DFT results

| Compound | Symmetry | Case | Theory | Remark | Result |
|---|---|---|---|---|---|
| (100)-oriented Mg3Se4Sn surface | No. 121 | 6.1 Å thin film | MS0 | - | calculated bandgap 1.34 eV |
| Ba2F6Ni | No. 164 | - | HSE06 | - | calculated bandgap 6.46 eV |
| MgN5Ti4 | No. 71 | - | r2SCAN | - | calculated bandgap 0.00 eV |
| (100)-oriented Al2Ga3InN6 surface | No. 5 | 4.8 Å thin film | HSE06 | - | EA 3.88 eV |
| Al5CuTi4 | No. 156 | Cd dopant on an Al site (Cd(Al)) (site 4 of 5), site fraction 1/20 | LDA | doubtful: it includes the strain energy of another functional's geometry | energy of substitution 0.85 eV |
| AlC2Hf | No. 123 | neutral Al-on-Hf antisite (Al(Hf)), 32-atom supercell, referenced to the pure elements | PET-OMAD-S (machine-learned potential) | - | formation energy E_f 2.98 eV |
| body-centered cubic Au | - | substitutional Sb atom (Sb(Au)), site fraction 1/32 | PBEsol | - | density of states within about 0.4 eV of the Fermi energy 0.297 states/eV per atom |
| (010)-oriented ordered Sb2Se1.5Te1.5 surface | No. 71 | 9.1 Å thin film | HSEsol | doubtful: it includes the strain energy of another functional's geometry | surface energy σ 0.18 J m-2 |
| MgPt2Al | I4/mmm | (100) surface, 6.1 Å film | LDA | - | calculated bandgap 0.00 eV |
| ordered RbI0.25Cl1.75 | No. 38 | - | MACE-MPA-0 (machine-learned potential) | - | ΔH_f -1.39 eV per atom |
| ordered Cd0.4Hg0.4Zn0.2S | No. 8 | - | r2SCAN | - | V/N 24.3 Å³/atom |
| AlGaSe4Te | No. 82 | - | r²SCAN+D3(BJ) | - | orientationally averaged effective hole mass (harmonic average) 0.944 m_0 |
| (11-20)-oriented CN3Nb3W surface | No. 156 | 4.4 Å thin film | HSE12s | - | calculated bandgap 0.00 eV |
| GaNi4Pt4 | - | thin (100)-oriented layer, roughly 8 angstroms thick, using the ordered phase's crystallographic axes, outermost nickel atoms replaced by gold | MS1 | - | workfunction 5.13 eV |
| Cd6MgTe7 | No. 8 | Zn dopant on a Cd site (Zn(Cd)) (site 3 of 3), site fraction 1/12 | PBEsol | doubtful: it relaxed to a cell whose proportions differ from the given one's by over 8% | energy of substitution 0.03 eV |
| (100)-oriented LaPdSiZn2 surface | No. 44 | 8.5 Å thin film | PBEsol | - | workfunction 3.46 eV |